Computed values

Within RPBE//rev-vdW-DF2, the reaction N2H4* → NH2NH* + H* on Mo(110) precovered with 7.1 NH per nm² (1.12 nm² cell) (remark: the layer rearranges into a lower form than its reference; the layer has a lower arrangement that the search missed; the layer rearranges into a higher form than its reference, and a lower one may exist; the search may have missed a lower arrangement of the layer) is found to have an Ea,rev (from separately adsorbed products) of 1.79 eV.
the reaction NH3* + Cl* → NH2* + HCl* on Rh(111) precovered with 4.0 Cl per nm² (1.01 nm² cell) was studied in RPBE//rev-vdW-DF2 (remark: an adsorbed state may be short-lived; only an estimate, as no saddle converged), where its Ea,rev (from separately adsorbed products) equals 0.23 eV.